DFT results

r2SCAN+rVV10 run on non-crystalline InGaZnO4 with 6.9 surface OH per nm², reaction O-W(NtBu)2(NMe2)* + H2O → O-W(NtBu)2(OH)* + HNMe2 (co-reactant's ligand exchange; following O-H* + W(NtBu)2(NMe2)2 → O-W(NtBu)2(NMe2)* + HNMe2; the grafted W is bonded to one O and one OH of the surface), 1.16 nm² slab cell (remark: one patch of a glass that a learned potential made) finished: zero-point energy correction to the activation energy from the adsorbed state = -0.07 eV, difference in zero-point energy between the transition state and the separated reactants = 0.04 eV, ZPE correction to the adsorption energy of the unreacted adsorbed state = 0.11 eV, zero-point correction to ΔE_rxn, from the separated reactants to the separated products = 0.08 eV
scalar-relativistic LDA run on an isolated pair of neutral Na and Os atoms, lowest electronic state found, head-on collision, by centre-of-mass energy (remark: not checked against measurements) finished: classical turning point at 300 eV = 0.749 Å, classical turning point at 1000 eV = 0.531 Å, classical turning point at 3000 eV = 0.3658 Å
r2SCAN+rVV10 run on bare C54-TiSi2(001), Cl atom (bonded to Ti of the surface) of reacted SiMe3Cl (split into C3H9Si (on Si and Ti) and Cl (on Ti)), coverage 0.64 per nm² (remark: the thin slab distorts; the surface is metastable, as it has a lower form; other products may be lower) finished: bond length between adsorbate Cl and surface Ti = 2.28 Å, z coordinate relative to the highest non-hydrogen atom of the slab without adsorbate = 2.4 Å
DD-RSH-CAM run on ScAl7N8 in Cm, Sb on Sc's site, an ordered alloy finished: distance between Sb and its nearest neighbor N in the +2 charge state = 1.96 Å, magnitude of the Sb displacement from its lattice site for defect charge +2 = 0.03 Å, distance between Sb and its nearest neighbor N in the 0 charge state = 2.04 Å, magnitude of the Sb displacement from its lattice site for defect charge 0 = 0.08 Å, distance between Sb and its nearest neighbor N in the -1 charge state = 2.07 Å, magnitude of the Sb displacement from its lattice site for defect charge -1 = 0.24 Å
ωB97M-V//r2SCAN+rVV10 with a CCSD(T) cluster correction run on H-passivated Si(001)-(2×1), reaction PH3(g) + H* → PH2* + H2(g) (exchange with a surface group; the two bonds swap partners) at a surface Si atom, 2.36 nm² slab cell (remark: not checked against measurements) finished: ΔE_ads before reaction (negative if bound) = -0.28 eV, reaction energy from separated reactants to separated products = -0.24 eV, product-complex energy relative to the separated reactants (products adsorbed, not yet desorbed) = -0.28 eV, ΔE_des of the gaseous product = 0.04 eV
r2SCAN on HSE06 geometries run on baddeleyite-type hafnium oxide, interstitial boron atom (B_i), charge +2, spin 1/2, about C1 symmetry, nucleus: Hf with 7 O at 2.01 to 2.32 Å, 4.5 Å from the atom with the most spin (remark: this charge is never the stable one; the isotropic part lacks core polarization) finished: Hf-177 isotropic HFCC = 25.0 MHz, ¹⁷⁷Hf anisotropic hyperfine parameter b (A∥ = a + 2b) = 0.99 MHz
r2SCAN ΔSCF run on monoclinic HfO2(010) between W(110) electrodes, W atom (bonded to 2 O at 2.21 to 2.23 Å, 7 W at 2.74 to 3.35 Å and 1 Hf at 3.61 Å; in the electrode's outer plane) in a stack (remark: atoms' shifts narrowly missed their lab check; one small model of the interface) finished: binding energy of the tungsten 4f7/2 core level from the Fermi energy, calibrated using one experimental line = 31.52 eV, XPS binding-energy shift of W 4f referenced to the average line in the electrode's interior = 0.50 eV
ωB97M-V//ωB97X-D3(BJ) run on the gas-phase dissociation PO(OMe)⁺ → PO + OCH3⁺ (rearranged) (remark: not checked against measurements) finished: 0 K dissociation energy = 0.98 eV
harmonic transition-state theory on RPBE//rev-vdW-DF2 run on the reaction Ta((CH3)3CN)(N(CH3)2)3* → Ta(N(CH3)2)3* + (CH3)3CN* on Si-terminated TaSi2(10-12) finished: log10(k_rev/s⁻¹) at 300 °C, per site at unit coverages = -12.0, log10 of the reactive sticking coefficient at 300 °C = -27.4
DFT (r2SCAN) run on wurtzite GaN with 16.7% Zn and 16.7% Sn on the cation sublattice, zero pressure, one Ga32Zn8Sn8N48 SQS (remark: not checked against measurements) finished: kt² = 2.0 %
DFT (r2SCAN) run on amorphous indium gallium zinc oxide with an atomic ratio of In:Ga:Zn = 10:1:1, O atom (bonded to 2 In and 2 Zn; 3.44 Å from the defect) at an O vacancy holding two H (charge 0; as two H on metals; the missing O was bonded to 3 In and 1 Zn; nearest metals In at 2.1 Å, In at 2.2 Å, Zn at 2.3 Å, In at 3.1 Å and In at 3.2 Å) (remark: such values missed their lab check; a learned potential made the glass) finished: oxygen-17 quadrupolar coupling C_Q = 2.17 MHz, η_Q = 0.21
ωB97M-V//PBE0-D3(BJ) run on gas-phase reaction SnH3(OEt) → SnH2 + EtOH (remark: not checked against measurements) finished: one-step enthalpy of the transition state relative to the reactants at 298 K = 198.7 kJ mol⁻¹, single-step barrier height in Gibbs free energy at 298 K and 1 bar = 198 kJ mol⁻¹, single-step barrier height in Gibbs free energy at 500 K and 1 bar = 197 kJ mol⁻¹, single-step barrier height in Gibbs free energy at 700 K and 1 bar = 196 kJ mol⁻¹